Within DFT (r2SCAN), interstitial O in amorphous Nb2O5 (mean over sites, Fermi level at the valence band's top, against O2 molecules) (remark: the same calculation in HSE06 failed its lab check; a learned potential made the glass) is found to have a ΔE_f (charge state +1) of -0.20 eV, a ΔE_f (charge state 0) of 0.69 eV, a ΔE_f (charge state -1) of 2.34 eV and a ΔE_f (charge state -2) of 3.04 eV.

Within DFT (r2SCAN), a substitutional tantalum impurity at the germanium site (Ta_Ge) in amorphous GeO2 (site-averaged, E_F at the VBM, referenced to bcc Ta and elemental Ge) (remark: the same calculation in HSE06 failed its lab check; a learned potential made the glass) is found to have a ΔE_f (charge state +1) of -6.03 eV, a ΔE_f (charge state 0) of -2.29 eV and a ΔE_f (charge state -1) of 0.77 eV.